Calculated properties

Calculations on Hg2LiKBr6 [R-3, #148] with r²SCAN+rVV10 yield a theoretical spin-orbit-corrected direct band-gap energy of 2.62 eV. Calculations on Zn9Ni2Ba [I4_1/amd, #141] with r2SCAN yield an abs(CQ) for Ni of 10.4 MHz and a highest NQR transition frequency for Ni of 5.25 MHz. With r²SCAN+rVV10, we obtain for AmTlSe2 [R-3m, #166] a dNN(Am–Se) of 2.92 angstrom and a dNN(Tl–Se) of 3.30 angstrom. Calculations on Zn2Ni2Ca3P4 [P-3m1, #164] with r2SCAN yield a single-crystal elastic constant C11 of 176 GPa, a single-crystal elastic constant C12 of 59.2 GPa, a single-crystal elastic constant C13 of 44.4 GPa, a single-crystal elastic constant C33 of 124 GPa, a single-crystal elastic constant C44 of 41.4 GPa and a single-crystal elastic constant C14 of -3.7 GPa. Calculations on Ni5Fe [C2/m, #12] with r2SCAN yield a Fe atomic magnetic moment μ(Fe) of 3.11 μB. With r2SCAN, we obtain for Ta5MnFe4 [P4/mmm] a N(EF) including spin-orbit coupling of 0.58 per eV per atom and an atomisation energy per atom including spin-orbit effects of 6.00 eV per atom. With r²SCAN+U, we obtain for vanadium(III) fluoride [P2_1/c, #14] a Curie point of 39 K, a mean-field ordering temperature of 64 K, a Weiss temperature θW of 64 K, a magnon band width of 33 meV, a spin-wave exchange stiffness D of 29 meV Å² and an exchange stiffness constant Aex of 0.46 pJ/m. With r²SCAN+rVV10, we obtain for CdAg3Cl8 [C2/m, #12] a density of states at the Fermi level of 0.35 per eV per atom. With r2SCAN, we obtain for AlAg7F12 [P-1, #2] an average Bader charge of Ag of 0.92 e, an average Bader charge of Al of 2.63 e and an average Bader charge of F of -0.76 e. With r2SCAN, we obtain for Rb3Zn2F9 [R-3c] a dNN(Zn–F) of 1.88 angstrom and a dNN(Rb–F) of 2.91 angstrom. With r2SCAN, we obtain for Ca4GaSb [Pnma] an average Bader charge of Ca of 1.30 e, an average Bader charge of Ga of -2.95 e and an average Bader charge of Sb of -2.24 e. With r²SCAN+rVV10, we obtain for InKBrCl [P4mm, #99] an average Bader charge of K of 0.86 e, an average Bader charge of In of 0.70 e, an average Bader charge of Br of -0.74 e and an average Bader charge of Cl of -0.82 e.